1. orthorhombic intermetallic WAu5Pd2 in #69: DFT (r2SCAN) cell length a 6.022 Å, lattice constant b 8.000 Å, c 11.05 Å, crystal density 17.23 g/cm3, ⟨dNN⟩ 2.720 Å, average nearest-neighbor distance around Pd (CN = 12) 2.873 Å